DFT results

With r²SCAN, we obtain for Mg hopping along the Ir/TiN coincidence interface (Ir(111) ∥ TiN(111), Ti-terminated) (16:13 coincidence cell, rotation angle 13.9°, TiN strained by 0.8% and 0.8%) (remark: this method missed its lab check; an idealized interface; metastable, as the host can rebuild around the defect) a migration energy of the Mg–vacancy pair on Ir sites along [-101] of 2.52 eV and a migration energy of the Mg–vacancy pair on Ir sites along [1-21] of 2.52 eV.